DFT results

## Mg2Y3Al (P-3m1)
PBEsol results
remark: without LO-TO splitting
top optical phonon: 243 cm-1

## NaAlS2 (#160)
r2SCAN results
mean electron mass: 0.45 m_e

## Pb2SbTe2Se (#6)
optB88-vdW results
theoretical band gap: 0.00 eV

## TaHf7N4 (#156), -0.8% biaxial strain parallel to (0001)
mBEEF results
theoretical band gap: 0.00 eV

## RuRhCo (#25)
r2SCAN results
net moment: 0.87 μB/atom

## BaMnNiAs2 (I-4m2), spins 120° spiral
LDA results
net moment: 0.00 μB/atom

## In4GaN2As3 (Cm)
PET-OMAD-S (machine-learned potential) results
remark: without LO-TO splitting
top optical phonon: 527 cm-1

## ScHfTaO6 (P-31c)
PBEsol results
theoretical band gap: 3.40 eV